Calculated properties

[DFT-PBE] orthorhombic Ni4RbSn6 (Fddd): ΔEf = -0.1 eV/atom